ZrGe3O8 in Pmmm, neutral Ge vacancy (site 3 of 3), 36-atom cell by DFT (PBE) (remark: doubtful: the moment doesn't fit the electron count, so bands are partly filled on this k-mesh) -> total spin moment per cell 3.864 Bohr magnetons, maximum spin magnetic moment on a single atom 0.621 Bohr magnetons